crystal & symmetry & theory & remark & energy of mixing from NaTe and CsTe in the Pbam structure [meV/atom] \\
\hline
Cs3Na5Te8 & Cm, no. 8 & vdW-DF-cx & doubtful: it includes the strain energy of another functional's geometry & 50.46 \\
Cs7NaTe8 & Cm, no. 8 & r²SCAN & doubtful: it includes the strain energy of another functional's geometry & 23.05 \\